| Crystal | Case | Theory | Remark | Transition level above valence band of 4H-SiC (-1/-2) [eV] | Transition level below conduction band of 4H-SiC (-1/-2) [eV] | Transition level above valence band of amorphous SiO2 (-1/-2) [eV] | Transition level below conduction band of amorphous SiO2 (-1/-2) [eV] |
|---|---|---|---|---|---|---|---|
| V_C near SiO2/4H-SiC on the polar (0001) and (000-1) faces | 6.4 Å into the 4H-SiC from interface 1, the Si face, (0001), of 4H-SiC against SiO2, at a site bonded to 4 Si | hybrid DFT (HSE06) | one site in one model; this method missed its lab check | 2.76 | 0.38 | 4.84 | 2.63 |